With r2SCAN meta-GGA, we obtain for monoclinic K₂LiNbO₄ [C2/m] an electric field gradient (EFG) Vzz at lithium nuclei of 0.12 ×10²¹ V/m², a ηQ(Li) of 0.35, a Li quadrupolar coupling constant CQ (absolute value) of 0.117 MHz, a highest ν_NQR(Li) of 0.059 MHz, an electric field gradient (EFG) Vzz at niobium nuclei of -4.94 ×10²¹ V/m² and a ηQ(Nb) of 0.07.

With r2SCAN+rVV10, we obtain for monoclinic BaAu₂SbAs [P2₁/m] an average imaginary part of the interband relative permittivity (800–2500 nm) of 28.